Computed values

ωB97M-V//ωB97X-D3(BJ) run on gaseous SbCl2(SH), name: dichloro(sulfanyl)antimony finished: S 3p share of the orbital emptied by vertical ionization = 89 %, Cl 3p share of the orbital emptied by vertical ionization = 9 %, root-mean-square radius of the orbital emptied by vertical ionization = 1.6 Å
ωB97M-V//ωB97X-D3(BJ) run on gaseous WOS2, name: oxodisulfidotungsten finished: S 3p share of the orbital emptied by vertical ionization = 94 %, root-mean-square radius of the orbital emptied by vertical ionization = 2.1 Å